First-principles data

BaPdAl3 (I4mm) by DFT (r2SCAN) => formation enthalpy -0.49 eV atom⁻¹
Rb2KTiOF5 (#107) by DFT (r2SCAN) => formation enthalpy -3.29 eV atom⁻¹
Nb2Ru5Ir (#55) by DFT (r2SCAN) => formation enthalpy -0.25 eV atom⁻¹
RbMoH2Cl8 (#2) by r2SCAN+U+rVV10 => formation enthalpy -1.02 eV atom⁻¹
Pt2Ag2Au5 (#2) by DFT (r2SCAN) => formation enthalpy -0.03 eV atom⁻¹
InU3O10 (#2) by r2SCAN+U => formation enthalpy -3.03 eV atom⁻¹
Y4Pt3Ga (Pmm2) by DFT (r2SCAN) => formation enthalpy -1.19 eV atom⁻¹
HgGa2TeS3 (P1) by r2SCAN+rVV10 => formation enthalpy -0.58 eV atom⁻¹
Cu2Ta3S6 (#36) by DFT (r2SCAN) => formation enthalpy -1.05 eV atom⁻¹
LaAg(SeO4)2 (#2) by DFT (r2SCAN) => formation enthalpy -1.40 eV atom⁻¹
PuPt4Au (F-43m) by DFT (r2SCAN) => formation enthalpy -0.69 eV atom⁻¹
Ce2Np2S7 (Imm2) by DFT (r2SCAN) => formation enthalpy -2.12 eV atom⁻¹
RbSnGeTe3 (Cmcm) by r2SCAN+rVV10 => formation enthalpy -0.45 eV atom⁻¹
LiBaAuSe2 (Cmme) by r2SCAN+rVV10 => formation enthalpy -1.36 eV atom⁻¹
ErMnSi (#62) by DFT (r2SCAN) => formation enthalpy -0.68 eV atom⁻¹
L12 TiZn3 (Pm-3m) by DFT (r2SCAN) => formation enthalpy -0.23 eV atom⁻¹